compound	space group	system	method	remark	result
TiSnSe4	Imma	-	PBE	-	mean atomic volume 25.9 A^3/atom
YW$_6$P$_4$Cl$_4$	P$\bar{1}$	-	PET-MAD-S 1.6 (machine-learned potential)	without LO-TO splitting	highest optical phonon frequency at Γ 403 cm⁻¹
cubic double perovskite Sr$_2$AlSbO$_6$	-	at 20 GPa	rSCAN	-	calculated E$_g$^dir 3.730 eV
BiSbIBr5	-	sheet, +2.25% biaxial strain in its plane	PBE	-	calculated E$_g$^dir 2.510 eV